Computed values

PBE+D3(BJ) gives a 2D sheet of monoclinic In2GaSe2S (Cm) (1 monolayer) an energy of formation of -0.5 eV per atom.
r2SCAN gives monoclinic Al3In3S7 (Pm) (remark: doubtful: it includes the strain energy of another functional's geometry) an energy of formation of -0.9 eV per atom.
LDA predicts that orthorhombic TaW (Cmmm) has an energy of formation of -0.1 eV per atom.
PBE+D3(BJ) gives a sheet of NiClI (R3m) (1 layer) an energy of formation of -0.4 eV per atom.
PBE gives rhombohedral ordered LiTa0.25Nb0.75O3 (R3) (remark: doubtful: it includes the strain energy of another functional's geometry) an energy of formation of -2.6 eV per atom.
PBE gives monoclinic TiMoIr3Co3 (Pm) an energy of formation of -0.4 eV per atom.
In experiments on NiS (millerite, R3m), the formation enthalpy is -82 kJ/mol (298.15 K). PET-OMat-S (machine-learned potential) gives NiS (Fm-3m) an energy of formation of -0.2 eV per atom.
PBE gives rhombohedral ScLaBiFeO6 (R3) (remark: not the ground state; doubtful: it includes the strain energy of another functional's geometry) an energy of formation of -2.3 eV per atom.
LDA gives monoclinic ordered Sn0.5Ge0.5Sb2S1.5Te2.5 (Pm) (remark: doubtful: it includes the strain energy of another functional's geometry) an energy of formation of -0.2 eV per atom.
SevenNet-l3i5+D3(BJ) (machine-learned potential) gives Co4Si3Ge (R3) an energy of formation of -0.6 eV per atom.
When SiC (3C, F-43m) is measured, the formation enthalpy is -62.7 kJ/mol (298 K). r2SCAN gives rock-salt SiC (Fm-3m) (remark: doubtful: it includes the strain energy of another functional's geometry) an energy of formation of 0.5 eV per atom.
RPBE predicts that rhombohedral TaMo2N3 (R32) has an energy of formation of -0.4 eV per atom.
LDA predicts that a sheet of Hf2ZrS6 (C2/m) (1 layer) (remark: doubtful: it includes the strain energy of another functional's geometry) has an energy of formation of -1.7 eV per atom.
PBEsol predicts that monoclinic Ga3AsP2O12 (C2) has an energy of formation of -2.0 eV per atom.
TPSS gives beta-TaNO (P21/c) (remark: doubtful: it includes the strain energy of another functional's geometry) an energy of formation of -1.9 eV per atom.
SevenNet-0 (machine-learned potential) gives YGaScInN4 (Pmm2) an energy of formation of -0.8 eV per atom.
LDA gives tetragonal ordered LuSi2Ta0.5Nb0.5O8 (P-4m2) (remark: doubtful: it includes the strain energy of another functional's geometry) an energy of formation of -3.4 eV per atom.
PET-OMat-S (machine-learned potential) gives Ge5Si (P3m1) an energy of formation of 0.0 eV per atom.
In the lab, AlSb (F-43m) shows a formation enthalpy of -50.2 kJ/mol. PBEsol gives wurtzite AlSb (P6_3mc) an energy of formation of -0.1 eV per atom.
Measurements on AlCl3 (C2/m) find a formation enthalpy of -705.5 kJ/mol (monoclinic, D0_15 type, 298 K). r2SCAN+rVV10 gives monoclinic AlCl3 (C2/m) (remark: doubtful: it includes the strain energy of another functional's geometry) an energy of formation of -1.8 eV per atom.
PBE gives orthorhombic ordered PbZr0.5Ti0.5O3 (Amm2) an energy of formation of -2.4 eV per atom.
PBE gives YScAlN3 (C2/m) an energy of formation of -1.4 eV per atom.
WC predicts that orthorhombic Ti2NbVO8 (C222) has an energy of formation of -2.9 eV per atom.
PET-OMAD-S (machine-learned potential) predicts that tetragonal ordered Al0.2In0.4Ga0.4P (I-4m2) has an energy of formation of -0.3 eV per atom.